DFT results

formula; space group; system; method; softest optical mode frequency at q = 0 (negative if unstable) [cm⁻¹]
BaCa4Cd; P4/mmm; +1.5% biaxial strain in the (001) plane; DFT (r2SCAN); 38.93